a Si dangling bond (backed by two O and one Si) near the interface of SiO2 on Si0.75Ge0.25(110) strained to Si (1.4 Å into the amorphous SiO2 from interface 1, total charge 0, reaction: Si-H + H′2 → Si-H′ + HH′) was studied in DFT (r2SCAN) (remark: one path at one site in one model; the same calculation in HSE06 missed its lab check), where its initial-state energy relative to the isolated neutral passivated site and gas-phase H₂ equals 0.47 eV, its energy of the transition state with respect to a lone neutral passivated site and a free H₂ molecule equals 2.40 eV and its FS energy vs. lone neutral passivated center and H₂(g) equals 0.03 eV. Within RPBE, an N dangling bond (backed by two Si) near the interface of Si3N4 on the polar faces of GaN (2.7 Å into the amorphous Si3N4 from interface 1, the Ga face, (0001), of GaN against Si3N4, total charge 0, reaction: N-H + H′2 → N-H′ + HH′) (remark: one path at one site in one model; the bonds that change differ from those named; not checked against measurements) is found to have an initial-state energy relative to the isolated neutral passivated site and gas-phase H₂ of 2.28 eV and a FS energy vs. lone neutral passivated center and H₂(g) of 1.17 eV. Within r2SCAN+rVV10, a near-interface dangling-bond defect on a Si atom bonded to three O atoms, in SiO₂ on the polar (0001)/(000-1) surfaces of 4H-SiC (4.6 Å into the amorphous SiO2 from interface 1, the Si face, (0001), of 4H-SiC against SiO2, total charge 0, reaction: Si-H + H′2 → Si-H′ + HH′) (remark: one path at one site in one model; the same calculation in HSE06 missed its lab check) is found to have an initial-state energy relative to the isolated neutral passivated site and gas-phase H₂ of -0.11 eV, an energy of the transition state with respect to a lone neutral passivated site and a free H₂ molecule of 2.71 eV and a FS energy vs. lone neutral passivated center and H₂(g) of -0.07 eV. Within hybrid DFT (HSE06), a near-interface Si dangling bond with two O and one Si back-bonds at SiO₂ on Si(001) (model 2) (0.9 Å into the amorphous SiO2 from interface 1, total charge 0, reaction: Si-H + H′2 → Si-H′ + HH′) (remark: one path at one site in one model; this method missed its lab check) is found to have an initial-state energy relative to the isolated neutral passivated site and gas-phase H₂ of 0.12 eV, an energy of the transition state with respect to a lone neutral passivated site and a free H₂ molecule of 2.41 eV and a FS energy vs. lone neutral passivated center and H₂(g) of 0.01 eV. Within hybrid DFT (HSE06), an N dangling bond (backed by three Ga) near the interface of Al₂O₃ on GaN(0001) (1.1 Å into the GaN from interface 2, the N face, (000-1), of GaN against Al2O3, total charge 0, reaction: N-H + H′2 → N-H′ + HH′) (remark: one path at one site in one model; not checked against measurements) is found to have an initial-state energy relative to the isolated neutral passivated site and gas-phase H₂ of 1.00 eV, an energy of the transition state with respect to a lone neutral passivated site and a free H₂ molecule of 2.87 eV and a FS energy vs. lone neutral passivated center and H₂(g) of 1.00 eV. Si dangling bond (Ge, O, Si back bonds) near the interface in HfO₂/SiO₂/Si₀.₇₅Ge₀.₂₅(001) strained to match Si (0.6 Å into the Si0.75Ge0.25 from interface 1, the upper (001) face of Si0.75Ge0.25 against SiO2, total charge 0, reaction: Si-H + H′2 → Si-H′ + HH′) was studied in HISS (remark: one path at one site in one model; an end point may not be fully relaxed; the same calculation in HSE06 missed its lab check), where its initial-state energy relative to the isolated neutral passivated site and gas-phase H₂ equals 0.53 eV and its FS energy vs. lone neutral passivated center and H₂(g) equals 0.26 eV. Within DFT (r2SCAN), an N dangling bond (backed by two Si and one Al) near the interface of Si3N4 on the polar faces of Al0.25Ga0.75N (1.2 Å into the amorphous Si3N4 from interface 1, the metal face, (0001), of Al0.25Ga0.75N against Si3N4, total charge 0, reaction: N-H + H′2 → N-H′ + HH′) (remark: one path at one site in one model; an end point may not be fully relaxed; not checked against measurements) is found to have an initial-state energy relative to the isolated neutral passivated site and gas-phase H₂ of 1.23 eV. an N dangling bond (backed by three Ga) near the interface of Al₂O₃ on Al₀.₂₅Ga₀.₇₅N(0001) (1.0 Å into the Al0.25Ga0.75N from interface 2, the N face, (000-1), of Al0.25Ga0.75N against Al2O3, total charge 0, reaction: N-H + H′2 → N-H′ + HH′) was studied in HISS (remark: one path at one site in one model; not checked against measurements), where its initial-state energy relative to the isolated neutral passivated site and gas-phase H₂ equals 0.83 eV and its FS energy vs. lone neutral passivated center and H₂(g) equals 0.83 eV. Within HISS, a Si dangling bond (backed by two Si and one O) near the interface of HfO2/SiO2 on Si(001) (0.5 Å into the Si from interface 4, the lower (001) face of Si against SiO2, total charge 0, reaction: Si-H + H′2 → Si-H′ + HH′) (remark: one path at one site in one model; the reactants have a lower arrangement; the same calculation in HSE06 missed its lab check) is found to have an initial-state energy relative to the isolated neutral passivated site and gas-phase H₂ of 0.49 eV. Within r2SCAN+rVV10, a Ge DB backed by three O atoms near the Ge(001)/GeO₂ interface (3.7 Å into the amorphous GeO2 from interface 2, total charge 0, reaction: Ge-H + H′2 → Ge-H′ + HH′) (remark: one path at one site in one model; not checked against measurements) is found to have an initial-state energy relative to the isolated neutral passivated site and gas-phase H₂ of -0.14 eV and an energy of the transition state with respect to a lone neutral passivated site and a free H₂ molecule of 2.99 eV. Within r2SCAN+rVV10, an O dangling bond with two Hf back bonds close to the interface of amorphous HfO₂ on monolayer WSe₂ (1.5 Å into the amorphous HfO2 from interface 1, total charge 0, reaction: O-H + H′2 → O-H′ + HH′) (remark: one path at one site in one model; not checked against measurements) is found to have an initial-state energy relative to the isolated neutral passivated site and gas-phase H₂ of -0.14 eV, an energy of the transition state with respect to a lone neutral passivated site and a free H₂ molecule of 3.57 eV and a FS energy vs. lone neutral passivated center and H₂(g) of -0.06 eV. Within HISS, a Si dangling bond (backed by three Si, a centre of the Pb family) near the interface of Si4O5N2 on Si(001) (0.9 Å into the Si from interface 1, total charge 0, reaction: Si-H + H′2 → Si-H′ + HH′) (remark: one path at one site in one model; the same calculation in HSE06 missed its lab check) is found to have an initial-state energy relative to the isolated neutral passivated site and gas-phase H₂ of 0.48 eV, an energy of the transition state with respect to a lone neutral passivated site and a free H₂ molecule of 2.71 eV and a FS energy vs. lone neutral passivated center and H₂(g) of 0.61 eV. Within HISS, an O dangling bond with two Hf back bonds close to the interface of amorphous HfO₂ on monolayer WS₂ (1.1 Å into the amorphous HfO2 from interface 2, total charge 0, reaction: O-H + H′2 → O-H′ + HH′) (remark: one path at one site in one model; not checked against measurements) is found to have an initial-state energy relative to the isolated neutral passivated site and gas-phase H₂ of 0.46 eV, an energy of the transition state with respect to a lone neutral passivated site and a free H₂ molecule of 3.51 eV and a FS energy vs. lone neutral passivated center and H₂(g) of 0.46 eV. Within hybrid DFT (HSE06), a Ga DB (As_2O back-bonded) near Al₂O₃/In₀.₅Ga₀.₅As(001) with cation termination (0.5 Å into the In0.5Ga0.5As from interface 2, the lower cation-terminated (001) face of In0.5Ga0.5As against Al2O3, total charge 0, reaction: Ga-H + H′2 → Ga-H′ + HH′) (remark: one path at one site in one model; the reactants have a lower arrangement; not checked against measurements) is found to have an initial-state energy relative to the isolated neutral passivated site and gas-phase H₂ of 0.78 eV.